DFT results

r2SCAN gives PtHfTeSe6 [P3m1] a density ρ of 6.89 g/cm³, a formation energy with respect to competing phases of 25 meV atom⁻¹ and an atomization energy per atom of 3.92 eV/atom.